{"formula": "SnIn₄Se₄", "sg": "#205", "xc": "r2SCAN+D3(BJ)-ATM", "heat of formation [eV/atom]": -0.61}
{"formula": "Pt10CoNi", "sg": "P2/m", "xc": "EAM (force field)", "remark": "not the ground state", "cell volume per atom [Å^3/atom]": 14.7}